Q: What does SevenNet-l3i5 (machine-learned potential) give for Na4Li4HfTiO8 (P-1, triclinic)?
A: The average volume per atom is 12 Å^3/atom.

Q: What does r2SCAN give for Sc3FeO6 (R-3) (remark: not the ground state)?
A: The a-axis length is 8.810 Å, the c is 10.27 Å, the density is 4.138 g/cc and the mean NN distance is 2.026 Å.